When Co at the Ir Σ3 (112)[1-10] symmetric tilt GB (fcc) (one solute atom per 0.72 nm²) is calculated with r²SCAN (remark: not checked against measurements), the free surface segregation energy E_seg (bulk Ir substitutional reference, most stable site on either fracture surface, exothermic negative) is -0.37 eV.
When Ru at the Ir(111)/Ti(0001) coincidence interface (one solute atom per 1.02 nm², matched at 16:13 surface cells, rotated by 13.9°, Ti strained by 2.7% and 2.7%) is calculated with r²SCAN (remark: not checked against measurements; an idealized interface, with no sites tried inside the Ti; the interface's composition is only metastable; a lower structure may exist; the conductor would break within itself first), the free-surface segregation energy of a substitutional solute in iridium, segregated to the Ir fracture surface (negative if bound) is -0.10 eV.